ωB97M-V without VV10//ωB97X-D3(BJ) run on gaseous Ta(OH)2, name: dihydroxotantalum (remark: not checked against measurements; a ground state's spin is unsure) finished: mean electronic polarisability at zero frequency = 10.2 Å³
HSE06 run on monoclinic zirconium(IV) oxide [P21/c], complex of substitutional N on the O site and a H interstitial, charge +1, spin 1/2, on the O site with 3 Zr at a mean 2.09 Å, about C1 symmetry, nucleus: O with 4 Zr at 2.17 to 2.32 Å and 1 H at 2.31 Å, 2.79 Å from the atom with the most spin (remark: this charge is never the stable one) finished: isotropic part of the ¹⁷O hyperfine tensor = -2.44 MHz, anisotropic part b of the ¹⁷O hyperfine interaction (A∥ = a_iso + 2b) = -1.80 MHz, e²qQ/h for ¹⁷O = -0.69 MHz, quadrupolar asymmetry parameter η_Q = 0.72, atomic spin population (Voronoi partitioning) = 0.008 electrons, l = 1 component of the spin population in the atom's PAW sphere = 0.007 electrons